We ran DFT (LDA) on Mn2AlZn (P4/mmm) and found that its volume per atom is 12.0 A^3/atom.

When InGaSSe (R3m) (-0.8% biaxial strain in the (0001) plane) is calculated with HSE06+D3, the volume per atom is 25.5 A^3/atom.

When hexagonal yttrium heptatantalate (YTa<sub>7</sub>O<sub>19</sub>) (P-6c2, no. 188) (biaxially strained by +1% in the (0001) plane) is calculated with DFT (r2SCAN), the volume per atom is 12.5 A^3/atom.

When Cs2TaCl4I2 (I4/mmm) is calculated with hybrid DFT (HSE06), the volume per atom is 37.4 A^3/atom.

We ran DFT-PBEsol on PdCu2Al3 (P4/mmm) (+0.8% biaxial strain in the (001) plane) and found that its volume per atom is 13.4 A^3/atom.

We ran DFT (r2SCAN) on tetragonal Nb<sub>2</sub>Ni<sub>2</sub>In (P4/mbm, no. 127) and found that its volume per atom is 15.4 A^3/atom.

We ran DFT-PBEsol on trigonal TlSnSbBr<sub>6</sub> (P312, no. 149) and found that its volume per atom is 36.7 A^3/atom.

When trigonal CdHgSSe (P3m1, no. 156) (biaxially strained by -2.4% in the (0001) plane) is calculated with DFT-PBEsol, the volume per atom is 26.1 A^3/atom.